bare Cu(111) against SiOCH (modelled by methylated amorphous SiO2 with 2.8 Si-CH3 and 1.4 OH per nm²), initial uptake of pentakis(dimethylamido)tantalum after the inhibitor bis(dimethylamino)dimethylsilane (100 Pa; a full layer wherever it stays), precursor at 10 Pa; transition-state theory on rev-vdW-DF2//r2SCAN+rVV10 (no better than guessing on published processes) (remark: this method missed its lab check on sticking probabilities; first steps on ideal surfaces, not a film's selectivity; one patch of a glass that a learned potential made; the slab may have a lower form; this approach missed its lab check on selectivity; uptake on Cu(111) may be too high; uptake on SiOCH is rough); log10 of the uptake rate on Cu(111) over that on SiOCH (150 °C): 11.1; log10 of the uptake rate on Cu(111) over that on SiOCH (250 °C): 9.1; log10 of the uptake rate on Cu(111) over that on SiOCH (350 °C): 7.6